Simulation summary

| Formula | Case | Functional | Shortest nonbonded distance from adsorbate Ti to surface Cl [Å] | Largest change in Ti-O bond length on adsorption [Å] | Largest change in C-O bond length on adsorption [Å] |
|---|---|---|---|---|---|
| Ti(OiPr)4 adsorbed on chlorinated monoclinic HfO2(-111), with 2.3 terminal Cl and 6.9 bridging Cl per nm² | coverage 0.57 per nm², intact | r²SCAN+rVV10 | 3.45 | 0.028 | 0.011 |